Simulation summary

VS2Cl2 (space group C2/m)
functional: r²SCAN+rVV10
mean Bader charge (V): 1.65 e
mean Bader charge (S): -0.25 e
mean Bader charge (Cl): -0.58 e

Sr$_{2}$Zn$_{3}$Si (space group Fmmm)
functional: r2SCAN meta-GGA
resistivity times mean free path along worst axis: 79.4 ×10⁻¹⁶ Ω m²

Hf$_{6}$ZnIn$_{5}$ (space group Cmmm)
functional: r2SCAN meta-GGA
calculated band gap with spin-orbit coupling: 0.00 eV

Ce2Sn5 (space group Cmmm)
functional: r2SCAN meta-GGA
density: 7.60 g/cm³

Sc$_{5}$ZrNi$_{4}$ (space group P4/mmm)
functional: r2SCAN meta-GGA
mean Bader charge (Sc): 1.41 e
mean Bader charge (Zr): -0.74 e
mean Bader charge (Ni): -1.57 e

LaAu2Si (space group Cmcm)
functional: r2SCAN meta-GGA
field gradient Vzz (La): 9.41 ×10²¹ V/m²
field gradient's asymmetry (La): 0.69
quadrupole coupling size (La): 46.9 MHz
highest NQR line (La): 9.53 MHz
field gradient Vzz (Si): -2.89 ×10²¹ V/m²
field gradient's asymmetry (Si): 0.50

C$_{15}$H$_{13}$ClN$_{2}$O$_{2}$ (space group P$\bar{1}$)
functional: r²SCAN+rVV10
field gradient Vzz (Cl): 35.4 ×10²¹ V/m²
field gradient's asymmetry (Cl): 0.14
quadrupole coupling size (Cl): 69.8 MHz
highest NQR line (Cl): 35.0 MHz

CuZnW2O8 (space group P1)
functional: r2SCAN meta-GGA
elastic constant (C24): -9.0 GPa
elastic constant (C25): -23.8 GPa
elastic constant (C26): -30.1 GPa
elastic constant (C34): -26.3 GPa
elastic constant (C35): -32.9 GPa
elastic constant (C36): -18.3 GPa

SrAgZnAl$_{2}$ (space group Imm2)
functional: r2SCAN meta-GGA
interband ε2 (3 eV): 12
interband ε2 (5 eV): 4.3

La$_{6}$ScMg$_{5}$ (space group Cmmm)
functional: r2SCAN meta-GGA
elastic constant (C44): 34.9 GPa
elastic constant (C55): 34.4 GPa
elastic constant (C66): 8.8 GPa

ScV2O6 (space group Cm)
functional: r²SCAN+U
gap slope with pressure: -2.8 meV/GPa
calculated gap slope with log volume: 0.09 eV
calculated least direct gap slope with log volume: 0.17 eV
log moment slope with log volume: 0.07
hydrostatic bulk modulus: 32.0 GPa

Cs3CoCl7 (space group P21/c)
functional: r²SCAN+U+rVV10
elastic constant (C46): -0.1 GPa